Relaxed structures from a DFT study of Ti(C6H6)2 adsorbed on Si-terminated C54-TiSi2(111) precovered with 3.9 N(CH3)2 per nm²

They can include metastable forms and reference structures, such as a clean host or a free molecule. Learned potentials proposed many of the starting structures, and made any amorphous part.

A slab (C14H42N7Si64Ti32), relaxed in rev-vdW-DF2 with the first 40 atoms held:
159
Lattice="13.9682 0 0 -5.9337 13.0041 0 0 0 25" pbc="T T F"
Si 10.981 0.555 6
Si 1.509 2.181 6
Si 6.006 3.806 6
Si 10.502 5.432 6
Si 1.03 7.057 6
Si 5.526 8.683 6
Si -3.946 10.308 6
Si 0.551 11.934 6
Si 8.08 1.548 6.934
Si -1.392 3.174 6.934
Si 3.104 4.799 6.934
Si 7.601 6.425 6.934
Si -1.871 8.05 6.934
Si 2.625 9.676 6.934
Si 7.122 11.301 6.934
Si -2.35 12.927 6.934
Ti 13.449 0.798 7.256
Ti 3.977 2.423 7.256
Ti 8.473 4.049 7.256
Ti -0.999 5.674 7.256
Ti 3.498 7.3 7.256
Ti 7.994 8.925 7.256
Ti -1.478 10.551 7.256
Ti 3.019 12.176 7.256
Ti 6.051 0.165 8.19
Ti 10.548 1.791 8.19
Ti 1.076 3.416 8.19
Ti 5.572 5.042 8.19
Ti 10.068 6.667 8.19
Ti 0.597 8.293 8.19
Ti 5.093 9.918 8.19
Ti -4.379 11.544 8.19
Si 1.948 1.04 8.512
Si 6.445 2.666 8.512
Si 10.941 4.291 8.512
Si 1.469 5.917 8.512
Si 5.965 7.542 8.512
Si -3.506 9.168 8.512
Si 0.99 10.793 8.512
Si 5.486 12.419 8.512
Si 8.488 0.466 9.444
Si 3.525 3.714 9.443
Si -1.434 6.952 9.441
Si 3.032 8.578 9.438
Si 7.519 10.207 9.43
Si -1.948 11.84 9.445
Si 13.004 2.077 9.457
Si 8.021 5.324 9.45
Si 4.351 1.325 9.732
Si 8.841 2.924 9.744
Si -0.627 4.543 9.708
Si 3.866 6.171 9.721
Si 8.343 7.801 9.686
Si -1.118 9.423 9.744
Si 3.381 11.048 9.742
Si 7.878 12.674 9.732
Si 10.426 5.522 10.541
Si 10.954 0.674 10.575
Si 1.439 2.285 10.568
Si 6.003 3.926 10.642
Si 0.983 7.144 10.604
Si 5.43 8.775 10.593
Si -3.992 10.421 10.576
Si 0.533 12.056 10.556
Ti 6.338 6.425 11.05
Ti 11.302 3.163 11.103
Ti -3.122 8.009 11.1
Ti 1.348 9.648 11.091
Ti 5.851 11.266 11.127
Ti -3.633 12.906 11.117
Ti 6.83 1.535 11.2
Ti 1.873 4.767 11.152
Ti 7.835 8.997 11.849
Ti -1.07 5.757 11.857
Ti 3.384 7.322 11.915
Ti 13.369 0.868 11.97
Ti 3.871 2.463 12.017
Ti 8.388 4.135 11.982
Ti -1.573 10.548 12.024
Ti 2.941 12.202 12.016
Si 4.788 0.084 12.102
Si 9.325 1.741 12.177
Si -0.257 3.428 12.204
Si 4.442 4.987 12.194
Si 8.73 6.676 12.155
Si -0.587 8.186 12.21
Si 3.819 9.796 12.176
Si 8.34 11.49 12.172
Si 11.053 0.122 12.927
Si 1.576 2.016 12.941
Si 10.623 5.347 12.905
Si -3.954 9.825 12.903
Si 0.597 11.555 12.916
Si 6.02 3.226 13.207
Si 1.138 6.671 13.226
Si 5.693 8.648 13.238
N 12.312 0.679 14.108
N 7.34 4.17 14.077
H 6.26 6.005 14.092
N -2.668 10.263 14.108
N 1.933 11.827 14.126
H 11.619 2.683 14.236
H -3.185 12.309 14.304
H 7.489 0.863 14.437
N 4.747 2.628 14.378
H -2.253 8.202 14.431
H 2.17 9.723 14.355
H 6.926 11.667 14.51
H 5.274 0.591 14.604
H 8.568 2.516 14.626
H 4.032 4.604 14.673
C 6.961 5.443 14.721
H -1.194 6.118 14.794
C 12.076 1.915 14.874
H 7.863 6.059 14.875
N 0.897 6.327 14.934
C 2.306 10.649 14.931
C -2.869 11.464 14.931
C 7.865 -0.001 14.996
N 5.774 8.651 14.998
H 7.844 9.024 14.985
C -2.228 9.153 14.979
C 6.898 12.642 15.017
C 8.155 3.428 15.065
C 4.816 1.405 15.176
C 4.068 3.641 15.197
H 3.365 10.729 15.226
H 8.894 0.214 15.335
H -0.932 2.305 15.254
H 3.742 8.28 15.314
H -1.193 9.332 15.32
H 7.923 12.903 15.333
H 3.028 3.325 15.394
H 9.004 4.064 15.371
H 2.943 6.338 15.37
H -1.922 11.722 15.431
H 3.793 1.099 15.456
C -0.387 6.028 15.536
H 11.409 1.718 15.736
H 6.491 5.254 15.705
C 7.025 8.86 15.704
H -3.637 11.286 15.709
H 1.682 10.594 15.845
H -0.411 4.991 15.929
C 1.982 6.244 15.888
C 4.672 8.365 15.888
H -2.889 9.071 15.864
H 6.258 12.557 15.916
H 1.298 12.839 15.889
H 7.563 3.177 15.968
H 5.392 1.563 16.109
H 4.584 3.779 16.168
H 7.286 7.988 16.335
H 1.967 5.275 16.423
H -0.603 6.713 16.381
H 4.828 7.415 16.44
H 6.962 9.744 16.371
H 4.547 9.165 16.646
H 1.916 7.044 16.655

A slab (C14H42N7Si64Ti32), relaxed in rev-vdW-DF2 with the first 40 atoms held:
159
Lattice="13.9682 0 0 -5.9337 13.0041 0 0 0 25" pbc="T T F"
Si 10.981 0.555 6
Si 1.509 2.181 6
Si 6.006 3.806 6
Si 10.502 5.432 6
Si 1.03 7.057 6
Si 5.526 8.683 6
Si -3.946 10.308 6
Si 0.551 11.934 6
Si 8.08 1.548 6.934
Si -1.392 3.174 6.934
Si 3.104 4.799 6.934
Si 7.601 6.425 6.934
Si -1.871 8.05 6.934
Si 2.625 9.676 6.934
Si 7.122 11.301 6.934
Si -2.35 12.927 6.934
Ti 13.449 0.798 7.256
Ti 3.977 2.423 7.256
Ti 8.473 4.049 7.256
Ti -0.999 5.674 7.256
Ti 3.498 7.3 7.256
Ti 7.994 8.925 7.256
Ti -1.478 10.551 7.256
Ti 3.019 12.176 7.256
Ti 6.051 0.165 8.19
Ti 10.548 1.791 8.19
Ti 1.076 3.416 8.19
Ti 5.572 5.042 8.19
Ti 10.068 6.667 8.19
Ti 0.597 8.293 8.19
Ti 5.093 9.918 8.19
Ti -4.379 11.544 8.19
Si 1.948 1.04 8.512
Si 6.445 2.666 8.512
Si 10.941 4.291 8.512
Si 1.469 5.917 8.512
Si 5.965 7.542 8.512
Si -3.506 9.168 8.512
Si 0.99 10.793 8.512
Si 5.486 12.419 8.512
Si 8.486 0.46 9.446
Si 12.989 2.072 9.448
Si 3.521 3.709 9.445
Si -1.435 6.943 9.439
Si 3.032 8.578 9.433
Si 7.507 10.207 9.427
Si -1.948 11.836 9.436
Si 8.027 5.327 9.452
Si 4.332 1.306 9.729
Si 8.838 2.925 9.731
Si -0.626 4.533 9.71
Si 3.863 6.179 9.719
Si 8.345 7.798 9.682
Si -1.125 9.423 9.735
Si 7.876 12.677 9.739
Si 3.384 11.049 9.755
Si 10.946 0.671 10.575
Si 1.472 2.315 10.591
Si 5.961 3.944 10.582
Si 10.426 5.504 10.55
Si 0.976 7.151 10.584
Si 5.415 8.767 10.605
Si -3.995 10.407 10.579
Si 0.53 12.054 10.569
Ti 6.808 1.547 11.137
Ti 11.315 3.151 11.119
Ti 1.86 4.795 11.121
Ti 6.346 6.424 11.102
Ti -3.127 7.995 11.073
Ti 1.35 9.638 11.097
Ti 5.843 11.258 11.129
Ti -3.628 12.903 11.112
Ti 7.82 8.971 11.835
Ti 8.416 4.151 11.95
Ti -1.036 5.729 11.866
Ti 3.369 7.358 11.904
Ti 13.387 0.834 12.025
Ti 3.93 2.499 12.003
Ti -1.619 10.54 12.026
Ti 2.909 12.216 12.027
Si 4.778 0.069 12.119
Si 8.342 11.44 12.145
Si 9.296 1.752 12.169
Si -0.146 3.381 12.206
Si 4.34 5.043 12.217
Si 8.76 6.673 12.168
Si -0.632 8.183 12.161
Si 3.818 9.822 12.211
Si 11.027 0.142 12.923
Si 1.624 1.734 12.943
Si 6.131 3.434 12.94
Si 10.659 5.346 12.919
Si -3.972 9.723 12.902
Si 0.555 11.434 12.903
Si 1.143 6.808 13.211
Si 5.703 8.703 13.264
N 12.308 0.644 14.111
N 2.893 2.411 14.079
N 7.362 4.171 14.074
H 6.353 6.047 14.103
N -2.716 10.154 14.134
N 1.788 11.925 14.128
H 1.916 4.298 14.178
H 7.019 0.901 14.317
H 11.687 2.672 14.255
H -2.186 8.11 14.382
H -3.435 12.117 14.406
H 3.986 0.647 14.533
H 2.312 9.895 14.458
H 6.86 11.611 14.493
H 8.494 2.449 14.577
C 2.529 3.639 14.802
C 6.974 5.419 14.752
H -1.11 6.079 14.845
C 7.435 0.103 14.945
C 12.099 1.878 14.89
N 0.941 6.545 14.941
H 7.961 8.755 14.913
C 3.608 1.544 15.031
C 8.108 3.356 15.047
H 7.881 5.985 15.026
N 5.858 8.732 15.021
C -2.211 9.042 14.962
C 2.268 10.845 15.007
C -2.991 11.307 14.998
C 6.843 12.578 15.015
H 3.447 4.18 15.09
H -0.904 2.226 15.299
H 2.99 6.751 15.32
H -1.185 9.265 15.307
H 8.366 0.458 15.42
H 4.476 2.1 15.429
H 8.972 3.941 15.408
H 3.279 11.09 15.373
H 7.866 12.808 15.363
H 3.815 8.694 15.458
H -2.052 11.66 15.457
C -0.292 6.134 15.58
H 11.405 1.693 15.733
H 1.962 3.389 15.72
H 6.404 5.194 15.676
C 7.157 8.811 15.664
H 0.774 12.866 15.746
H -2.862 8.892 15.845
H -3.693 11.032 15.81
H 2.957 1.256 15.88
H 7.476 3.089 15.918
C 2.043 6.666 15.872
H 1.593 10.721 15.877
H 6.178 12.495 15.896
H -0.189 5.129 16.04
C 4.777 8.717 15.979
H 7.273 9.762 16.224
H -0.586 6.839 16.384
H 7.296 7.983 16.388
H 2.107 5.78 16.533
H 1.936 7.555 16.528
H 4.834 7.831 16.643
H 4.805 9.616 16.63

A slab (C14H42N7Si64Ti32), relaxed in rev-vdW-DF2 with the first 40 atoms held:
159
Lattice="13.9682 0 0 -5.9337 13.0041 0 0 0 25" pbc="T T F"
Si 10.981 0.555 6
Si 1.509 2.181 6
Si 6.006 3.806 6
Si 10.502 5.432 6
Si 1.03 7.057 6
Si 5.526 8.683 6
Si -3.946 10.308 6
Si 0.551 11.934 6
Si 8.08 1.548 6.934
Si -1.392 3.174 6.934
Si 3.104 4.799 6.934
Si 7.601 6.425 6.934
Si -1.871 8.05 6.934
Si 2.625 9.676 6.934
Si 7.122 11.301 6.934
Si -2.35 12.927 6.934
Ti 13.449 0.798 7.256
Ti 3.977 2.423 7.256
Ti 8.473 4.049 7.256
Ti -0.999 5.674 7.256
Ti 3.498 7.3 7.256
Ti 7.994 8.925 7.256
Ti -1.478 10.551 7.256
Ti 3.019 12.176 7.256
Ti 6.051 0.165 8.19
Ti 10.548 1.791 8.19
Ti 1.076 3.416 8.19
Ti 5.572 5.042 8.19
Ti 10.068 6.667 8.19
Ti 0.597 8.293 8.19
Ti 5.093 9.918 8.19
Ti -4.379 11.544 8.19
Si 1.948 1.04 8.512
Si 6.445 2.666 8.512
Si 10.941 4.291 8.512
Si 1.469 5.917 8.512
Si 5.965 7.542 8.512
Si -3.506 9.168 8.512
Si 0.99 10.793 8.512
Si 5.486 12.419 8.512
Si 8.485 0.469 9.443
Si 3.525 3.711 9.444
Si -1.434 6.95 9.446
Si 3.034 8.582 9.435
Si 7.521 10.206 9.431
Si -1.947 11.839 9.444
Si 13.005 2.076 9.456
Si 8.02 5.327 9.451
Si 4.353 1.322 9.739
Si 8.839 2.926 9.743
Si -0.628 4.543 9.702
Si 3.865 6.164 9.717
Si 8.347 7.804 9.697
Si -1.116 9.426 9.746
Si 3.376 11.052 9.732
Si 7.878 12.672 9.73
Si 10.953 0.673 10.573
Si 1.447 2.285 10.569
Si 6.003 3.928 10.641
Si 10.421 5.517 10.556
Si 0.981 7.151 10.587
Si 5.437 8.779 10.576
Si -3.987 10.416 10.586
Si 0.534 12.056 10.571
Ti 11.3 3.162 11.098
Ti 6.335 6.427 11.055
Ti -3.121 8.005 11.104
Ti 1.349 9.645 11.083
Ti 5.849 11.267 11.118
Ti -3.632 12.904 11.112
Ti 6.828 1.539 11.198
Ti 1.863 4.772 11.156
Ti -1.07 5.739 11.862
Ti 3.399 7.33 11.901
Ti 7.812 8.993 11.869
Ti 13.37 0.857 11.97
Ti 3.872 2.46 12.023
Ti 8.392 4.137 11.982
Ti -1.577 10.54 12.034
Ti 2.942 12.203 12.012
Si 4.799 0.075 12.116
Si 3.821 9.799 12.143
Si 9.325 1.743 12.174
Si -0.248 3.403 12.17
Si 4.445 4.985 12.196
Si 8.737 6.674 12.161
Si -0.574 8.177 12.224
Si 8.341 11.48 12.165
Si 11.051 0.117 12.923
Si 1.581 1.97 12.94
Si 10.639 5.362 12.934
Si -3.967 9.794 12.916
Si 0.614 11.513 12.933
Si 6.014 3.254 13.217
Si 1.146 6.619 13.163
Si 5.639 8.533 13.205
N 12.311 0.666 14.105
N 7.364 4.159 14.082
H 6.29 5.995 14.127
N -2.69 10.282 14.109
N 1.975 11.833 14.116
H 11.641 2.679 14.231
H -3.237 12.326 14.27
H 7.454 0.855 14.423
N 4.746 2.666 14.395
H 2.341 9.753 14.351
H -2.183 8.243 14.475
H 6.922 11.652 14.508
H 5.276 0.629 14.616
H 8.58 2.49 14.609
H 3.97 4.636 14.695
C 7.001 5.429 14.739
H 0.979 4.186 14.75
C 12.078 1.903 14.872
H 7.907 6.044 14.882
N 1.083 6.281 14.907
C 2.427 10.685 14.923
C -2.918 11.494 14.911
C 7.861 0.007 14.983
H 3.561 7.657 14.953
N 5.527 8.401 14.954
C -2.24 9.201 15.01
C 6.892 12.627 15.014
C 8.177 3.402 15.058
C 4.821 1.442 15.193
C 4.074 3.679 15.227
H 7.499 9.069 15.221
H 3.487 10.821 15.203
H 8.882 0.261 15.321
H -0.931 2.276 15.269
H 7.915 12.889 15.336
H 9.034 4.028 15.365
H 1.017 8.332 15.366
H -1.237 9.446 15.399
H -1.979 11.771 15.417
H 3.801 1.134 15.479
H 3.064 3.323 15.488
C 0.741 4.988 15.463
H 11.396 1.711 15.723
H -0.342 4.918 15.707
H 6.548 5.235 15.73
C 4.376 7.88 15.66
H -3.691 11.315 15.684
C 0.852 7.358 15.848
C 6.639 8.737 15.823
H 1.82 10.602 15.846
H -2.937 9.092 15.863
H 6.247 12.542 15.911
H 1.301 12.824 15.877
H 7.588 3.15 15.962
H 5.404 1.599 16.123
H 4.635 3.852 16.167
H 4.618 6.939 16.195
H -0.188 7.342 16.236
H 1.308 4.805 16.397
H 6.958 7.869 16.434
H 4.002 8.601 16.415
H 6.366 9.551 16.525
H 1.532 7.282 16.72

A slab (C26H54N7Si64Ti33), relaxed in rev-vdW-DF2 with the first 40 atoms held:
184
Lattice="13.9682 0 0 -5.9337 13.0041 0 0 0 30" pbc="T T F"
Si 10.981 0.555 6
Si 1.509 2.181 6
Si 6.006 3.806 6
Si 10.502 5.432 6
Si 1.03 7.057 6
Si 5.526 8.683 6
Si -3.946 10.308 6
Si 0.551 11.934 6
Si 8.08 1.548 6.934
Si -1.392 3.174 6.934
Si 3.104 4.799 6.934
Si 7.601 6.425 6.934
Si -1.871 8.05 6.934
Si 2.625 9.676 6.934
Si 7.122 11.301 6.934
Si -2.35 12.927 6.934
Ti 13.449 0.798 7.256
Ti 3.977 2.423 7.256
Ti 8.473 4.049 7.256
Ti -0.999 5.674 7.256
Ti 3.498 7.3 7.256
Ti 7.994 8.925 7.256
Ti -1.478 10.551 7.256
Ti 3.019 12.176 7.256
Ti 6.051 0.165 8.19
Ti 10.548 1.791 8.19
Ti 1.076 3.416 8.19
Ti 5.572 5.042 8.19
Ti 10.068 6.667 8.19
Ti 0.597 8.293 8.19
Ti 5.093 9.918 8.19
Ti -4.379 11.544 8.19
Si 1.948 1.04 8.512
Si 6.445 2.666 8.512
Si 10.941 4.291 8.512
Si 1.469 5.917 8.512
Si 5.965 7.542 8.512
Si -3.506 9.168 8.512
Si 0.99 10.793 8.512
Si 5.486 12.419 8.512
Si 8.486 0.46 9.446
Si 12.988 2.072 9.448
Si 3.52 3.709 9.445
Si -1.436 6.943 9.438
Si 3.033 8.579 9.432
Si 7.508 10.206 9.426
Si -1.949 11.837 9.437
Si 8.027 5.326 9.452
Si 4.332 1.306 9.729
Si 8.839 2.925 9.733
Si -0.626 4.533 9.711
Si 3.863 6.178 9.715
Si 8.347 7.797 9.682
Si -1.125 9.424 9.735
Si 7.876 12.677 9.738
Si 3.384 11.049 9.756
Si 10.946 0.671 10.575
Si 1.47 2.315 10.593
Si 5.962 3.944 10.581
Si 10.427 5.504 10.553
Si 0.976 7.152 10.577
Si 5.417 8.768 10.604
Si -3.995 10.407 10.58
Si 0.53 12.053 10.569
Ti 6.807 1.546 11.136
Ti 11.314 3.15 11.122
Ti 1.859 4.798 11.121
Ti 6.348 6.424 11.102
Ti -3.127 7.995 11.075
Ti 1.352 9.636 11.1
Ti 5.845 11.257 11.128
Ti -3.629 12.903 11.111
Ti 7.825 8.969 11.833
Ti -1.033 5.73 11.869
Ti 3.377 7.362 11.892
Ti 13.387 0.832 12.025
Ti 3.926 2.5 12.001
Ti 8.414 4.149 11.953
Ti -1.621 10.541 12.026
Ti 2.905 12.216 12.028
Si 4.775 0.07 12.119
Si 8.346 11.439 12.145
Si 9.297 1.75 12.17
Si -0.147 3.38 12.211
Si 4.336 5.046 12.214
Si 8.764 6.67 12.172
Si -0.636 8.186 12.159
Si 3.819 9.824 12.213
Si 11.026 0.132 12.92
Si 1.623 1.733 12.946
Si 6.121 3.434 12.937
Si 10.661 5.341 12.925
Si -3.969 9.721 12.906
Si 0.551 11.434 12.903
Si 1.159 6.819 13.183
Si 5.71 8.719 13.263
N 12.31 0.629 14.108
N 2.891 2.414 14.081
N 7.349 4.166 14.066
H 6.35 6.049 14.099
N -2.713 10.154 14.142
N 1.777 11.927 14.131
H 1.913 4.301 14.175
H 6.999 0.9 14.32
H 11.684 2.655 14.258
H -2.173 8.113 14.395
H -3.439 12.115 14.411
H 3.985 0.652 14.536
H 2.312 9.901 14.46
H 6.869 11.596 14.486
H 8.465 2.434 14.569
C 6.971 5.418 14.746
C 2.527 3.644 14.8
H -1.034 6.037 14.84
C 7.416 0.103 14.948
C 12.087 1.854 14.893
N 0.995 6.578 14.918
H 7.98 8.671 14.891
C 3.607 1.549 15.033
C 8.085 3.343 15.042
H 7.883 5.974 15.019
N 5.879 8.754 15.019
C -2.2 9.048 14.971
C 2.255 10.849 15.012
C -2.992 11.307 15.003
C 6.843 12.561 15.011
H 3.444 4.187 15.087
H -0.923 2.199 15.323
H 3.043 6.838 15.268
H -1.173 9.277 15.31
H 8.342 0.462 15.428
H 4.474 2.107 15.431
H 8.948 3.919 15.411
H 3.26 11.103 15.39
H 7.862 12.795 15.368
H 3.843 8.791 15.491
H -2.053 11.665 15.461
C -0.216 6.143 15.572
C 7.187 8.785 15.647
H 11.376 1.661 15.719
H 1.96 3.396 15.72
H 6.406 5.194 15.674
H 0.752 12.862 15.746
C 2.106 6.729 15.832
H -3.692 11.031 15.817
H 2.956 1.26 15.883
H 7.448 3.079 15.91
H -2.845 8.903 15.861
H 1.571 10.716 15.874
H 6.171 12.472 15.887
C 4.814 8.797 15.993
H -0.071 5.157 16.062
H 10.618 6.553 16.214
H 7.357 9.742 16.186
H 11.768 4.324 16.287
H -0.54 6.854 16.359
H 7.285 7.966 16.386
H 2.202 5.844 16.493
H 1.984 7.615 16.491
H 4.879 9.711 16.621
H 4.857 7.926 16.68
C 10.291 5.797 16.929
C 10.946 4.529 16.97
C 9.227 6.079 17.838
H 8.754 7.06 17.833
C 10.534 3.542 17.916
H 11.062 2.591 17.976
H -1.115 7.801 18.507
H 0.057 5.577 18.604
C 9.466 3.822 18.82
C 8.813 5.091 18.783
Ti 11.019 5.434 19.024
C -1.412 7.06 19.249
C -0.746 5.799 19.304
H 8.024 5.318 19.498
H 9.174 3.082 19.564
C -2.497 7.335 20.135
H -3.026 8.284 20.069
C -1.165 4.813 20.246
H -0.681 3.837 20.263
C -2.251 5.086 21.132
C 11.051 6.347 21.076
H 10.202 6.543 21.729
H 11.377 4.321 21.828

A slab (C26H54N7Si64Ti33), relaxed in rev-vdW-DF2 with the first 40 atoms held:
184
Lattice="13.9682 0 0 -5.9337 13.0041 0 0 0 30" pbc="T T F"
Si 10.981 0.555 6
Si 1.509 2.181 6
Si 6.006 3.806 6
Si 10.502 5.432 6
Si 1.03 7.057 6
Si 5.526 8.683 6
Si -3.946 10.308 6
Si 0.551 11.934 6
Si 8.08 1.548 6.934
Si -1.392 3.174 6.934
Si 3.104 4.799 6.934
Si 7.601 6.425 6.934
Si -1.871 8.05 6.934
Si 2.625 9.676 6.934
Si 7.122 11.301 6.934
Si -2.35 12.927 6.934
Ti 13.449 0.798 7.256
Ti 3.977 2.423 7.256
Ti 8.473 4.049 7.256
Ti -0.999 5.674 7.256
Ti 3.498 7.3 7.256
Ti 7.994 8.925 7.256
Ti -1.478 10.551 7.256
Ti 3.019 12.176 7.256
Ti 6.051 0.165 8.19
Ti 10.548 1.791 8.19
Ti 1.076 3.416 8.19
Ti 5.572 5.042 8.19
Ti 10.068 6.667 8.19
Ti 0.597 8.293 8.19
Ti 5.093 9.918 8.19
Ti -4.379 11.544 8.19
Si 1.948 1.04 8.512
Si 6.445 2.666 8.512
Si 10.941 4.291 8.512
Si 1.469 5.917 8.512
Si 5.965 7.542 8.512
Si -3.506 9.168 8.512
Si 0.99 10.793 8.512
Si 5.486 12.419 8.512
Si 8.486 0.46 9.446
Si 12.989 2.072 9.448
Si 3.521 3.709 9.445
Si -1.435 6.943 9.439
Si 3.033 8.579 9.433
Si 7.509 10.206 9.426
Si -1.949 11.836 9.437
Si 8.027 5.326 9.452
Si 4.331 1.306 9.729
Si 8.839 2.925 9.733
Si -0.627 4.533 9.711
Si 3.863 6.177 9.716
Si 8.346 7.797 9.682
Si -1.125 9.423 9.736
Si 7.875 12.677 9.738
Si 3.384 11.049 9.755
Si 10.945 0.671 10.575
Si 1.471 2.315 10.592
Si 5.962 3.943 10.581
Si 10.427 5.505 10.554
Si 0.976 7.153 10.577
Si 5.417 8.767 10.605
Si -3.995 10.407 10.581
Si 0.53 12.053 10.569
Ti 6.807 1.546 11.136
Ti 11.314 3.15 11.12
Ti 1.859 4.798 11.121
Ti 6.347 6.423 11.101
Ti -3.127 7.995 11.075
Ti 1.353 9.636 11.101
Ti 5.845 11.257 11.125
Ti -3.629 12.903 11.112
Ti 7.823 8.969 11.834
Ti -1.033 5.729 11.869
Ti 3.378 7.362 11.894
Ti 13.386 0.832 12.025
Ti 3.926 2.499 12.001
Ti 8.415 4.148 11.954
Ti -1.621 10.541 12.027
Ti 2.905 12.216 12.027
Si 4.776 0.07 12.12
Si 8.344 11.438 12.145
Si 9.297 1.75 12.171
Si -0.148 3.38 12.21
Si 4.337 5.045 12.214
Si 8.763 6.67 12.173
Si -0.635 8.185 12.159
Si 3.82 9.824 12.214
Si 11.025 0.129 12.92
Si 1.622 1.735 12.945
Si 6.121 3.434 12.937
Si 10.662 5.339 12.926
Si -3.969 9.72 12.906
Si 0.551 11.434 12.904
Si 1.159 6.82 13.185
Si 5.708 8.718 13.265
N 12.308 0.628 14.108
N 2.889 2.415 14.081
N 7.348 4.164 14.068
H 6.35 6.047 14.101
N -2.713 10.154 14.141
N 1.78 11.926 14.13
H 1.915 4.305 14.175
H 7.003 0.899 14.322
H 11.682 2.655 14.252
H -2.174 8.113 14.394
H -3.439 12.115 14.411
H 3.982 0.652 14.536
H 2.314 9.898 14.459
H 6.864 11.595 14.491
H 8.471 2.435 14.572
C 6.968 5.414 14.749
C 2.526 3.645 14.801
H -1.038 6.045 14.845
C 7.42 0.101 14.949
C 12.083 1.855 14.89
N 0.993 6.581 14.921
H 7.978 8.7 14.892
C 3.604 1.549 15.034
C 8.08 3.339 15.046
H 7.879 5.97 15.027
N 5.876 8.76 15.021
C -2.202 9.047 14.971
C 2.259 10.847 15.01
C -2.992 11.307 15.003
C 6.841 12.562 15.013
H 3.444 4.186 15.09
H -0.928 2.201 15.321
H 3.042 6.832 15.27
H -1.176 9.274 15.313
H 8.348 0.459 15.428
H 4.472 2.105 15.432
H 8.934 3.919 15.428
H 3.265 11.1 15.385
H 7.86 12.796 15.368
H 3.84 8.782 15.491
H -2.053 11.664 15.462
C -0.22 6.154 15.576
C 7.183 8.797 15.649
H 11.37 1.665 15.715
H 1.957 3.398 15.72
H 6.399 5.19 15.674
H 0.757 12.86 15.747
C 2.104 6.726 15.835
H -3.693 11.031 15.816
H 2.953 1.261 15.883
H 7.435 3.065 15.906
H -2.85 8.9 15.858
H 1.578 10.716 15.875
H 6.169 12.477 15.89
C 4.81 8.787 15.995
H -0.077 5.17 16.072
H 10.587 6.501 16.192
H 7.342 9.749 16.199
H 11.817 4.319 16.335
H -0.543 6.87 16.358
H 7.291 7.97 16.378
H 2.199 5.84 16.494
H 1.986 7.61 16.495
H 4.872 9.693 16.633
H 4.856 7.908 16.672
C 10.281 5.753 16.923
C 10.978 4.509 17.002
C 9.197 6.017 17.814
H 8.69 6.98 17.783
C 10.593 3.532 17.968
H 11.154 2.603 18.055
H -1.302 7.941 18.446
H 0.02 5.808 18.628
C 8.807 5.038 18.777
C 9.506 3.795 18.855
Ti 10.995 5.473 19.031
C -1.555 7.206 19.21
C -0.803 5.997 19.314
H 8.001 5.253 19.476
H 9.233 3.064 19.615
H -3.259 8.341 19.976
C -2.665 7.434 20.078
H -0.613 4.077 20.339
C -1.161 5.017 20.287
C 10.945 6.452 21.05
C -2.271 5.243 21.155
H 10.079 6.611 21.69
H 11.404 4.481 21.874
